First-principles data

Q: What does transition-state theory on RPBE-D3(0) on r²SCAN+rVV10 geometries give for one Cl atom interacting with a free-standing 1H-MoS2 monolayer containing one V_S on its top face (remark: not checked against measurements; bonds of the sheet break open; new bonds form within the sheet; the guest pulls one of the sheet's atoms from its place; the atom probably desorbs more easily than it passes; rough, by a factor of ten or more; no tunnelling)?
A: The log10 of the barrier-crossing rate through the sheet in s⁻¹, guest landed from above, 25 °C is -97.0 and the log10 of the barrier-crossing rate through the sheet in s⁻¹, guest landed from above, 400 °C is -36.0.